Simulation summary

Compound & System & Method & Remark & Result \\
\hline
bare tungsten(110) & tetrakis(dimethylamido)hafnium adsorbed on a full inhibitor layer of iodoethane (bound by EtI → C2H4* + I* + ½ H2; 2.7 per nm²), 1.48 nm² supercell & transition-state theory on r2SCAN+rVV10 & not checked against measurements; with estimated vibrations & Arrhenius desorption activation energy of the intact molecule at 250 °C 0.70 eV; log10 of the pre-exponential factor for molecular desorption in s⁻¹ at 250 °C 19.1; common logarithm of k_des in s⁻¹ for the molecularly adsorbed species leaving intact at 150 °C 10.7; common logarithm of k_des in s⁻¹ for the molecularly adsorbed species leaving intact at 250 °C 12.3 \\
amorphous SiO₂ surface with an OH density of 4.1 nm⁻² & (cyclopentadienyl)trimethoxohafnium adsorbed, 1.45 nm² supercell & transition-state theory on rev-vdW-DF2//r2SCAN+rVV10 & not checked against measurements; one patch of a glass that a learned potential made; the slab has a lower form & Arrhenius desorption activation energy of the intact molecule at 250 °C 1.26 eV; common logarithm of k_des in s⁻¹ for the molecularly adsorbed species leaving intact at 150 °C 7.1; common logarithm of k_des in s⁻¹ for the molecularly adsorbed species leaving intact at 250 °C 10.0; common logarithm of k_des in s⁻¹ for the molecularly adsorbed species leaving intact at 350 °C 11.9 \\